Computed values

When gaseous CoI(CO)3 (name: tricarbonyliodocobalt) is calculated with ωB97X-D3(BJ) (remark: a ground state's spin is unsure), the Co-I distance is 2.458 Å, the Co-C distance (center to ligand) is 1.919 Å, the C-Co-C angle is 101 degrees and the C-Co-I angle is 117 degrees.